Calculated properties

compound	system	theory	bond length B-Si (the shortest at the defect, 64-site cell, one k-point) [Å]
c-elemental silicon	interstitial B, charge state +1, C_3v symmetry	RPBE at r2SCAN's lattice	2.044